Calculated properties

We ran HSE06-D3(BJ)//r2SCAN+rVV10 on the reaction HfCp(NMe2)3 → Hf(C5H5)(NMe2)2* + NMe2* (with further changes of bonds; HfCp(NMe2)3 = (cyclopentadienyl)tris(dimethylamido)hafnium) on Cu2O(100) with 5.6 bridging OH per nm² (a model of copper's native oxide) (1.43 nm² cell) (remark: not checked against measurements; other bonds change too) and found that its energy change of reaction from isolated reactants to adsorbed products is -2.09 eV. We ran ωB97X-D3(BJ) on gaseous Te(NMe2)2 (name: bis(dimethylamido)tellurium) and found that its zero-point energy is 4.488 eV. We ran DD-r2SCAN on rhodium at the hafnium position (Rh_Hf) in monoclinic hafnium(IV) oxide [P21/c] (net spin 3 μB at charge +2 and 2 μB at charge +1) (remark: the same atoms are lower as another defect; the spin is unsure; a lower electronic state was found; such values missed their lab check) and found that its effective harmonic phonon energy of the q = +2 potential energy curve in the +2/+1 configuration coordinate diagram is 27 meV, its E(q = +1, R_eq of q = +2) − E(q = +1, R_eq of q = +1) is 1.24 eV, its HR factor, q = +1, starting at the q = +2 geometry is 36, its effective harmonic phonon energy of the q = +1 potential energy curve in the +2/+1 configuration coordinate diagram is 30 meV and its PL FWHM (0 K, electron capture, initial charge +2) is 0.53 eV. When bis(ethylcyclopentadienyl)ruthenium adsorbed on a full inhibitor layer of 2,2,6,6-tetramethyl-3,5-heptanedione (enol) (bound by Hthd + NH2* → C11H19O2* + NH3; 1.7 per nm²), less one molecule per cell, on amorphous Si3N4 with 4.3 NH2 and 4.3 NH per nm² (1.16 nm² cell) is calculated with r2SCAN+rVV10 (remark: not checked against measurements; crowded by its periodic images; one patch of a glass that a learned potential made; the reference layer relaxed to a lower form; the slab has a lower form), the ΔE_ads for the molecularly adsorbed state (negative = stable) is -1.05 eV. We ran optB88-vdW//rev-vdW-DF2 on the reaction COOH* → CO2* + H* on Ni-terminated δ-Ni2Si(100) (axes b < a < c) (remark: the same calculation in rev-vdW-DF2 missed its lab check) and found that its intrinsic activation energy of the surface step, from the adsorbed reactant is 1.23 eV. We ran transition-state theory with Eckart tunneling on CCSD(T)//ωB97X-D3(BJ) on the protonolysis reaction SiH2Cl2(g) + HCl(g) → SiHCl3(g) + H2(g) (remark: the same calculation in ωB97M-V missed its lab check on rates) and found that its log₁₀ of the second-order rate constant (cm³ molecule⁻¹ s⁻¹) in the infinite-pressure limit at 100 °C is -36.0, its log₁₀ of the second-order rate constant (cm³ molecule⁻¹ s⁻¹) in the infinite-pressure limit at 200 °C is -31.0, its log₁₀ of the second-order rate constant (cm³ molecule⁻¹ s⁻¹) in the infinite-pressure limit at 300 °C is -27.8 and its log₁₀ of the second-order rate constant (cm³ molecule⁻¹ s⁻¹) in the infinite-pressure limit at 400 °C is -25.5. We ran HSE06-D3(BJ)//r2SCAN+rVV10 with a ωB97M-V cluster correction on the etch step (*O)SiF3 + COF2(g) → *OCOF + SiF4(g) (COF2 breaking the last Si-O back bond; once the site has reacted with 2 HF) on α-cristobalite SiO2(101) surface with 4.9 single silanols/nm² (1.63 nm² cell) (remark: not checked against measurements) and found that its pre-reaction adsorption energy (negative = favorable) is -0.31 eV, its E_rxn (non-interacting products minus non-interacting reactants) is -0.22 eV, its ΔE (separated reactants → adsorbed products) is -0.47 eV and its desorption energy of the gas-phase product is 0.25 eV. We ran PBEsol (partly with r2SCAN force constants) + T-matrix on a substitutional silicon dopant (Si_C) in diamond (carbon) (neutral) (remark: not checked against measurements) and found that its phonon-scattering resonance frequency f_res is 13 THz. When initially bare rutile TiO2(110), after adsorbing 2.6 HCl per nm² (1.15 nm² cell) is calculated with r2SCAN+rVV10 (remark: from a provisional projection; sensitive to the slab's thickness), the average ICOHP of the H-O bonds for added H coordinated to 1 O is -9.20 eV and the ⟨ICOBI⟩(H–O), added H, CN_O = 1 is 0.74. We ran HISS on phosphorus at the silicon position (P_Si) in HfSiO4 (hafnium(IV) silicate) [I41/amd] (net spin 0 μB at charge +1 and 1 μB at charge 0) (remark: one charge is never the lowest (negative U); the carrier changes its orbital on the way; such barriers missed their lab check, and real ones can be far lower) and found that its classical hole trapping barrier from configuration-coordinate potential energy curves, defect charge 0 before capture is 2.46 eV. When O out-diffusion at Al-terminated Al3Ta(110) (the most weakly bound atom of an adsorbed layer of 10.0 O atoms/nm² (7 per cell), with the others left on the surface, from its most stable site 2.15 to 5 Å deep to that up to 2.15 Å deep) is calculated with BEEF-vdW on rescaled rev-vdW-DF2 geometries (remark: not checked against measurements), the overall energy barrier without zero-point correction is 0.17 eV. We ran ωB97M-V//ωB97X-D3(BJ) on gaseous As(OH)2⁻ (anion of: dihydroxoarsenic) and found that its lowest-energy spin multiplicity is 1.